r²SCAN+rVV10 predicts that CsCeCdSe3 (Cmcm) has a local spin moment on Ce of 1.02 μB.